{"formula": "tetragonal Y2NiAl4Ge2", "sg": "I4/mmm, tetragonal", "xc": "r2SCAN", "average partial charge on yttrium by Bader partitioning [e]": 1.50, "average partial charge on nickel by Bader partitioning [e]": -4.03, "average partial charge on aluminum by Bader partitioning [e]": 1.40, "average partial charge on germanium by Bader partitioning [e]": -2.28}
{"formula": "tetragonal Hg2GeSe4", "sg": "I-4, tetragonal", "xc": "r2SCAN+rVV10", "average partial charge on mercury by Bader partitioning [e]": 0.41, "average partial charge on germanium by Bader partitioning [e]": 1.00, "average partial charge on selenium by Bader partitioning [e]": -0.45}
{"formula": "monoclinic CoZrBr6", "sg": "C2/c, monoclinic", "xc": "r2SCAN+U+rVV10", "average partial charge on cobalt by Bader partitioning [e]": 1.14, "average partial charge on zirconium by Bader partitioning [e]": 2.28, "average partial charge on bromine by Bader partitioning [e]": -0.57}
{"formula": "orthorhombic Ca3Pt2Bi3", "sg": "Cmcm, orthorhombic", "xc": "r2SCAN+rVV10", "average partial charge on calcium by Bader partitioning [e]": 1.40, "average partial charge on platinum by Bader partitioning [e]": -1.36, "average partial charge on bismuth by Bader partitioning [e]": -0.49}
{"formula": "monoclinic Ni3Ir", "sg": "C2/m, monoclinic", "xc": "r2SCAN", "average partial charge on nickel by Bader partitioning [e]": 0.15, "average partial charge on iridium by Bader partitioning [e]": -0.46}
{"formula": "TaIrB3", "sg": "Cmcm", "xc": "r2SCAN", "average partial charge on tantalum by Bader partitioning [e]": 1.62, "average partial charge on iridium by Bader partitioning [e]": -0.29, "average partial charge on boron by Bader partitioning [e]": -0.44}
{"formula": "monoclinic Tl2ZrI2Br4", "sg": "C2/m, monoclinic", "xc": "r2SCAN+rVV10", "average partial charge on thallium by Bader partitioning [e]": 0.71, "average partial charge on zirconium by Bader partitioning [e]": 2.20, "average partial charge on iodine by Bader partitioning [e]": -0.55, "average partial charge on bromine by Bader partitioning [e]": -0.63}
{"formula": "monoclinic Mn2SiF8", "sg": "C2/m, monoclinic", "xc": "r2SCAN+U", "average partial charge on manganese by Bader partitioning [e]": 1.70, "average partial charge on silicon by Bader partitioning [e]": 3.42, "average partial charge on fluorine by Bader partitioning [e]": -0.85}
{"formula": "Ti4SbAsN2", "sg": "P-6m2", "xc": "r2SCAN", "average partial charge on titanium by Bader partitioning [e]": 1.51, "average partial charge on antimony by Bader partitioning [e]": -0.97, "average partial charge on arsenic by Bader partitioning [e]": -1.22, "average partial charge on nitrogen by Bader partitioning [e]": -1.92}
{"formula": "triclinic C10H18CuN6S2", "sg": "P-1, triclinic", "xc": "r2SCAN+rVV10", "average partial charge on copper by Bader partitioning [e]": 0.85, "average partial charge on carbon by Bader partitioning [e]": 0.46, "average partial charge on nitrogen by Bader partitioning [e]": -0.96, "average partial charge on hydrogen by Bader partitioning [e]": 0.05, "average partial charge on sulfur by Bader partitioning [e]": -0.28}
{"formula": "Ac2O2Te", "sg": "I4/mmm", "xc": "r2SCAN", "average partial charge on actinium by Bader partitioning [e]": 2.15, "average partial charge on oxygen by Bader partitioning [e]": -1.45, "average partial charge on tellurium by Bader partitioning [e]": -1.39}
{"formula": "monoclinic Nb2CoP", "sg": "P21/m, monoclinic", "xc": "r2SCAN", "average partial charge on niobium by Bader partitioning [e]": 1.14, "average partial charge on cobalt by Bader partitioning [e]": -0.91, "average partial charge on phosphorus by Bader partitioning [e]": -1.38}
{"formula": "rhombohedral K3NaMgCl6", "sg": "R-3c, rhombohedral", "xc": "r2SCAN+rVV10", "average partial charge on potassium by Bader partitioning [e]": 0.86, "average partial charge on sodium by Bader partitioning [e]": 0.88, "average partial charge on magnesium by Bader partitioning [e]": 1.74, "average partial charge on chlorine by Bader partitioning [e]": -0.87}
{"formula": "orthorhombic Ni5ZnGa2", "sg": "Cmmm, orthorhombic", "xc": "r2SCAN", "average partial charge on nickel by Bader partitioning [e]": -0.21, "average partial charge on zinc by Bader partitioning [e]": 0.23, "average partial charge on gallium by Bader partitioning [e]": 0.40}
{"formula": "Zr2V3Ni", "sg": "P63/mmc", "xc": "r2SCAN", "average partial charge on zirconium by Bader partitioning [e]": 1.16, "average partial charge on vanadium by Bader partitioning [e]": -0.22, "average partial charge on nickel by Bader partitioning [e]": -1.67}
{"formula": "C15b YMgNi4", "xc": "r2SCAN", "average partial charge on yttrium by Bader partitioning [e]": 1.52, "average partial charge on magnesium by Bader partitioning [e]": 1.53, "average partial charge on nickel by Bader partitioning [e]": -0.76}
{"formula": "rhombohedral Sr9As4S15", "sg": "R3m, rhombohedral", "xc": "r2SCAN+rVV10", "average partial charge on strontium by Bader partitioning [e]": 1.54, "average partial charge on arsenic by Bader partitioning [e]": 0.81, "average partial charge on sulfur by Bader partitioning [e]": -1.14}
{"formula": "tetragonal Rb2NiBr4Cl2", "sg": "I4/mmm, tetragonal", "xc": "r2SCAN+U+rVV10", "average partial charge on rubidium by Bader partitioning [e]": 0.86, "average partial charge on nickel by Bader partitioning [e]": 1.00, "average partial charge on bromine by Bader partitioning [e]": -0.40, "average partial charge on chlorine by Bader partitioning [e]": -0.57}
{"formula": "Ca3MgCu2", "sg": "C2/m", "xc": "r2SCAN", "average partial charge on calcium by Bader partitioning [e]": 1.06, "average partial charge on magnesium by Bader partitioning [e]": 0.72, "average partial charge on copper by Bader partitioning [e]": -1.96}
{"formula": "tetragonal YbPd2Ge2", "sg": "I4/mmm, tetragonal", "xc": "r2SCAN", "average partial charge on ytterbium by Bader partitioning [e]": 1.51, "average partial charge on palladium by Bader partitioning [e]": -0.59, "average partial charge on germanium by Bader partitioning [e]": -0.17}
{"formula": "tetragonal GeSi2As4", "sg": "I-42m, tetragonal", "xc": "r2SCAN", "average partial charge on germanium by Bader partitioning [e]": 0.43, "average partial charge on silicon by Bader partitioning [e]": 0.99, "average partial charge on arsenic by Bader partitioning [e]": -0.60}
{"formula": "Fe2Co4AlSi", "sg": "R-3m", "xc": "r2SCAN", "average partial charge on iron by Bader partitioning [e]": 0.34, "average partial charge on cobalt by Bader partitioning [e]": -0.69, "average partial charge on aluminum by Bader partitioning [e]": 1.95, "average partial charge on silicon by Bader partitioning [e]": 0.11}
{"formula": "monoclinic MgVP2O7", "sg": "C2, monoclinic", "xc": "r2SCAN+U", "average partial charge on magnesium by Bader partitioning [e]": 1.79, "average partial charge on vanadium by Bader partitioning [e]": 1.59, "average partial charge on phosphorus by Bader partitioning [e]": 3.91, "average partial charge on oxygen by Bader partitioning [e]": -1.60}
{"formula": "Cs2InP", "sg": "Amm2", "xc": "r2SCAN+rVV10", "average partial charge on cesium by Bader partitioning [e]": 0.68, "average partial charge on indium by Bader partitioning [e]": -0.01, "average partial charge on phosphorus by Bader partitioning [e]": -1.34}
{"formula": "triclinic SrCaLaSbO6", "sg": "P-1, triclinic", "xc": "r2SCAN", "average partial charge on strontium by Bader partitioning [e]": 1.61, "average partial charge on calcium by Bader partitioning [e]": 1.61, "average partial charge on lanthanum by Bader partitioning [e]": 2.12, "average partial charge on antimony by Bader partitioning [e]": 3.03, "average partial charge on oxygen by Bader partitioning [e]": -1.39}
{"formula": "tetragonal FeNi2ZnN", "sg": "P4/mmm, tetragonal", "xc": "r2SCAN", "average partial charge on iron by Bader partitioning [e]": 0.67, "average partial charge on nickel by Bader partitioning [e]": 0.25, "average partial charge on zinc by Bader partitioning [e]": 0.18, "average partial charge on nitrogen by Bader partitioning [e]": -1.34}
{"formula": "SrAg10Al2", "sg": "Fmmm", "xc": "r2SCAN", "average partial charge on strontium by Bader partitioning [e]": 1.42, "average partial charge on silver by Bader partitioning [e]": -0.33, "average partial charge on aluminum by Bader partitioning [e]": 0.93}
{"formula": "monoclinic AgAuSe4", "sg": "P21/m, monoclinic", "xc": "r2SCAN+rVV10", "average partial charge on silver by Bader partitioning [e]": 0.33, "average partial charge on gold by Bader partitioning [e]": 0.16, "average partial charge on selenium by Bader partitioning [e]": -0.12}
{"formula": "monoclinic Li2P2Se6", "sg": "C2/m, monoclinic", "xc": "r2SCAN", "average partial charge on lithium by Bader partitioning [e]": 0.90, "average partial charge on phosphorus by Bader partitioning [e]": 0.50, "average partial charge on selenium by Bader partitioning [e]": -0.47}
{"formula": "orthorhombic CaZnZr2N4", "sg": "Cmcm, orthorhombic", "xc": "r2SCAN", "average partial charge on calcium by Bader partitioning [e]": 1.52, "average partial charge on zinc by Bader partitioning [e]": 0.93, "average partial charge on zirconium by Bader partitioning [e]": 2.33, "average partial charge on nitrogen by Bader partitioning [e]": -1.78}
{"formula": "orthorhombic LaCuZn2Ga", "sg": "Imm2, orthorhombic", "xc": "r2SCAN", "average partial charge on lanthanum by Bader partitioning [e]": 1.53, "average partial charge on copper by Bader partitioning [e]": -0.61, "average partial charge on zinc by Bader partitioning [e]": -0.31, "average partial charge on gallium by Bader partitioning [e]": -0.30}
{"formula": "monoclinic Cu2NpI6", "sg": "C2/m, monoclinic", "xc": "r2SCAN+U+rVV10", "average partial charge on copper by Bader partitioning [e]": 0.39, "average partial charge on neptunium by Bader partitioning [e]": 1.83, "average partial charge on iodine by Bader partitioning [e]": -0.44}